Gd substituting for Hf paired with an O vacancy at the 180° domain wall on (010) in polar orthorhombic (Pca2₁) HfO<sub>2</sub>, sign change of the tetragonal order parameter at a locally Pbca wall, polar sheets in register, charge +1 defect at (x, y, z) = (0, 0, 0) and (0.25, -0.25, 0.25) of the nonpolar parent cell, 3-fold O site, one such defect every 53 Å² of wall, O crosses the metal plane during wall migration by PBEsol on r2SCAN+rVV10 geometries (remark: not checked against measurements) → energy barrier for moving the defect-free domain wall over the same wall area 0.806 eV
Li substituting for Zn at the 180° domain wall on (21-30) in wurtzite ZnO, array of kinks spaced 2.5 cells apart on an IDB*, wall moves as the kinks move, defect of charge -1, wall area 89 Å²/defect by r2SCAN on r2SCAN+rVV10 geometries (remark: not checked against measurements) → energy barrier for moving the defect-free domain wall over the same wall area 0.486 eV